DFT results

| Formula | Space group | System | Method | Tensile surface stress averaged over directions [N/m] |
|---|---|---|---|---|
| In2Sn2S3 | C2/c | (221) surface, ending in S over S and In4Sn4S2 | r²SCAN+rVV10 | -0.1 |